Calculated properties

Task: estimate the DFT-LDA result for Al on the B site (AlB) (site 1 of 6) in B8N3P4As in Pmm2 (1 in 32) (remark: doubtful: it includes the strain energy of another functional's geometry).
Answer: ΔE_sub 0.33 eV